Computed values

Q: What does DD-PBE0 on HSE06 geometries give for a pair made of a substitutional Be impurity at the Al site and a substitutional Ge impurity at the Al site in AlN (charge +1, spin 1/2, about C1 symmetry, nucleus: Ge with 4 N at 1.87 to 1.88 Å, part of the defect, 3.75 Å from the atom with the most spin)?
A: The net unpaired spin inside the atomic Voronoi polyhedron is 0.000 electrons.

Task: estimate the DFT-HSE06 result for a substitutional Sc impurity at the Sn site in tetragonal rutile SnO2 (net spin 2 μB at charge +1 and 1 μB at charge 0).
Answer: total mass-weighted distortion ΔQ (+1/0) 3.12 amu^½ Å and largest single-atom relaxation between charge states +1 and 0 0.17 Å

Task: estimate the PBEsol on HSE06 geometries result for interstitial H (charge -1; 4.7 Å into the amorphous Hf0.5Zr0.5O2 from the SiO2/Hf0.5Zr0.5O2 interface nearest the channel's lower face; nearest its centre are H at 0.0 Å, Zr at 2.0 Å and Zr at 2.1 Å) in a stack of Hf0.5Zr0.5O2/SiO2 on Si(001) (remark: atoms' shifts narrowly missed their lab check; one small model of the interface).
Answer: initial-state shift in the 3d binding energy of one zirconium atom caused by the defect centered 2.0 Å away -0.23 eV, initial-state shift in the 3d binding energy of one zirconium atom caused by the defect centered 2.1 Å away -0.20 eV, initial-state shift in the 1s binding energy of one oxygen atom caused by the defect centered 2.2 Å away -0.37 eV, initial-state shift in the 4f binding energy of one hafnium atom caused by the defect centered 2.4 Å away -0.03 eV, defect-induced O 1s core-level binding energy shift (initial-state approximation, single atom at 2.4 Å from the defect centre, 3rd highest in value of 3 groups there) -0.46 eV and initial-state O 1s core-level shift (CLS) in binding energy due to the defect for a single atom at 2.4 Å from its centre (2nd highest in value of 3 inequivalent sites there) -0.18 eV

Task: estimate the ωB97X-D3(BJ) result for the gas-phase protolysis WOCl3I + HI → WOCl2I2 + HCl.
Answer: first reactant's reacting W–Cl bond length 2.28 Å, Mayer's bond order for the reacting tungsten-chlorine bond in the first-listed reactant 1.09, Hirshfeld charge of W in the first reactant 0.63 e, R_H–I (reacting bond in reactant 2) 1.61 Å and H–I Mayer bond order in the second reactant (reacting bond) 0.99

Task: estimate the TASK result for defect complex of an oxygen vacancy and an added fluorine atom near the a-ZrO2/a-Al2O3 heterointerface (5.2 Å into the amorphous Al2O3 from interface 1) (remark: one site in one model; one charge is only metastable; the glass itself may hold the carrier; a nearby site is lower; a lower state of another sort isn't counted; the same calculation in HSE06 missed its lab check).
Answer: Fermi level above the amorphous ZrO2 VBM at which charge states +2 and +1 have equal formation energy -0.85 eV

Q: What does DFT-PBEsol give for Ta replacing Cu at the Σ5 (310) symmetric tilt boundary about [001] in the θ phase CuAl2 (one solute atom per 0.91 nm²) (remark: not checked against measurements; a lower, rearranged form isn't counted; may depend strongly on the coverage)?
A: The Rice-Wang embrittlement energy per solute atom, signed negative for embrittlers and positive for cohesion enhancers, solute at its lowest-energy site on either fracture surface is -0.13 eV.

Q: What does rev-vdW-DF2 give for an ordered monolayer of the carboxylic acid C13H10O2 (R-COOH → RCOO* + ½ H2, R = biphenyl-4-yl) on clean Pt(111) single-crystal surface (3.75 molecules per nm², 1 per cell) (remark: this kind of calculation missed its lab check; such tilts were far too large)?
A: The chain tilt angle from the surface normal is 30 degrees.

Task: estimate the PBEsol on r²SCAN geometries result for an additional Sb atom in phosphosilicate glass (PSG) containing one P atom for every eight Si atoms (charge +3, Fermi level at mid-gap, mean over cells' lowest sites) (remark: not checked against measurements; the glass is a bond-switching model).
Answer: heat of solution relative to bulk Sb 5.85 eV and solution energy (atomic Sb reference) 2.75 eV